Computed values

formula; space group; method; logarithmic volume derivative of the magnetic moment; K [GPa]
Eu4LuS12Sn3; Pmc21; r²SCAN; 0.01; 64.5
Ni6GaAs; P4/mmm; r²SCAN; 4.05; 207
V4Ru5Ge; P4/mmm; r²SCAN; 3.73; 245
CePbPd; P-62m; r²SCAN; 0.22; 81.0
TeTi2Zr; Cmcm; r²SCAN; 1.90; 114
Ca5Fe5Mn3O24Sr3; P1; r2SCAN+U; 0.38; 170
CoInNNi2; P4/mmm; r²SCAN; 1.69; 197
Ba2RhTiO6; Fm-3m; r²SCAN; 0.20; 178
AlBaGa; P-6m2; r²SCAN; -2.07; 39.0
Ti4V3Mo4; C2/m; r²SCAN; 7.79; 158
AlV5W4; P4/mmm; r²SCAN; 10.5; 213
PdSn2Ti8; C2/m; r²SCAN; 2.12; 115